formula, space group, system, functional, result, observed
chalcopyrite cadmium silicon arsenide, "I-42d, No. 122", r2SCAN-optimized structure, r2SCAN with independent particles and G0W0's gap, electronic permittivity 10.6, electronic permittivity 11.6 (in the basal plane)
La4Ni3O10 (La4310), "Cmce, No. 64", -, hybrid DFT (HSE06), spin moment of Ni 1.47 μB, -
MgB4 (magnesium tetraboride), "Pnma, No. 62", -, HSE06+D3, calculated band gap 0.70 eV, -
IrSe2 (iridium diselenide), "Pnma, No. 62", -, r2SCAN+D3, calculated band gap 0.26 eV, "optical gap 1.0 eV (300 K, direct, approximate)"